DFT results

At the optB88-vdW level, C6N4 (TCNE) (space group P21/c) (at 1.5 GPa) shows a calculated band gap of 1.94 eV.

According to DFT-PBEsol, Al2NP (space group P-4m2) (-2.4% uniaxial strain along [100], other dimensions held) has a calculated band gap of 0.00 eV.

At the DD-r2SCANH level, ringwoodite (magnesium orthosilicate) shows a calculated band gap of 9.06 eV. In experiments on Mg2SiO4 (forsterite, Pnma), the optical gap is 7.5 eV (single crystal, onset of absorption, possibly excitonic, band gap may be higher, optical transmission).

At the vdW-DF3-opt2 level, K2TeSe3 (space group Cc) shows a calculated band gap of 1.85 eV.

At the DFT-HSE06 level, Sc2Pd3Pt (space group R-3m) (on the lattice of Sc2Co3Pt) shows a calculated band gap of 0.00 eV.

At the DFT-HSE06 level, Pb2Co (space group I4/mcm) shows a calculated band gap of 0.00 eV.

According to DFT (LDA), PdMn2Cr (space group Fm-3m) (remark: doubtful) has a calculated band gap of 0.00 eV.

At the DFT-HSE06 level, In2Nb5Ta (space group I4/mmm) shows a calculated band gap of 0.00 eV.

According to SCAN, W3Mo2Ta (space group P4/mmm) (on the lattice of TaNb2W3) has a calculated band gap of 0.00 eV.

At the DFT-r2SCAN level, PbO2 (lead(IV) oxide) (space group I4/m) shows a calculated band gap of 0.70 eV. As measured, PbO2 (β, P42/mnm) has an optical gap of 1.7 eV.

At the HSE12 level, CuMoO4-III (space group P-1) (-4.5% biaxial strain in the (010) plane, other dimensions held) (remark: not the ground state) shows a calculated band gap of 3.34 eV.

At the PBE0 level, hexagonal indium(III) nitride (-3% biaxial strain in the (10-10) plane) shows a calculated band gap of 1.31 eV. When unstrained InN (P63mc) is measured, the band gap is 0.7 eV (300 K, direct).

According to DFT-r2SCAN, AlInNa2Se4 (space group I-4) (on the lattice of Ag2InAlSe4) has a calculated band gap of 2.85 eV.

At the HISS level, MoW2Ta (space group Immm) shows a calculated band gap of 0.00 eV.

According to PBEsol+DMFT, IrV (space group Cmcm) has a calculated band gap of 0.00 eV.

According to DFT-PBEsol, V3Ba2O9 (space group P21) (-1% biaxial strain in the (001) plane) has a calculated band gap of 0.00 eV.